First-principles data

Mo adatom on Ta(110) by r²SCAN+rVV10 => distance to the nearest Ta atom (at its lowest site) 2.47 Å, height above the clean surface's outermost atom (at its lowest site) 1.68 Å, Bader charge (at its lowest site) -0.53 e, magnitude of its Hirshfeld spin moment (at its lowest site) 0.00 μB